Q: What does PBE give for B2 RuZr (remark: without LO-TO splitting)?
A: The highest optical phonon frequency at Γ is 181 cm^-1.

Task: estimate the PBE result for InScO3 [R-3c] (remark: without LO-TO splitting).
Answer: highest optical phonon frequency at Γ 617 cm^-1

Q: What does PET-OMat-S (machine-learned potential) give for B₂CoFe [Pmn2₁] (remark: without LO-TO splitting)?
A: The highest optical phonon frequency at Γ is 731 cm^-1.

Task: estimate the PBE result for TlInPAs [Pmm2] (remark: without LO-TO splitting).
Answer: highest optical phonon frequency at Γ 275 cm^-1